Within DFT (LDA), LaNi2Pt2Ga6 (space group Amm2) (remark: doubtful: it includes the strain energy of another functional's geometry) is found to have an energy of mixing from LaPt4Ga6 and LaNi4Ga6 in the P-6m2 structure of -3.080 meV/atom. A neutral arsenic vacancy (V_As) (site 3 of 4) in Ga8As5Sb3 (space group Pmm2) (32 atoms per supercell) was studied in AM05, where its computed gap between filled and empty levels equals 0.000 eV. Gallium incorporated on the aluminum sublattice (Ga_Al) (site 3 of 4) in Ti3Al7 (space group P-1) (1 out of 21) was studied in hybrid DFT (HSE06), where its substitution energy equals 0.0 eV. TiMoReS6 (space group Cm) was studied in PET-MAD-S 1.6 (machine-learned potential) (remark: doubtful: it includes the strain energy of another functional's geometry), where its formation energy equals -1.0 eV/atom.